Computed values

When C2PtRb2 (P-3m1) is calculated with optB88-vdW (remark: doubtful), the hole mass (harmonic mean over directions) is 0.494 m_e. When Cd6S7Zn (I-4m2) (under biaxial strain of -2% in the (110) plane) is calculated with DFT-PBE, the hole mass (harmonic mean over directions) is 0.331 m_e. We ran DFT (r2SCAN) on HfO8TiZr2 (Cmm2) (under biaxial strain of -1.5% in the (001) plane) and found that its hole mass (harmonic mean over directions) is 1.942 m_e, its energy relative to the unstrained cell is 6.987 meV/atom and its mean in-plane stress, positive in tension is -5.872 GPa. We ran DFT (LDA) on wurtzite GaN (P63mc) and found that its hole mass (harmonic mean over directions) is 0.419 m_e. As measured, GaN (P63mc) has a hole mass of 0.8 m_e (wurtzite, approximate).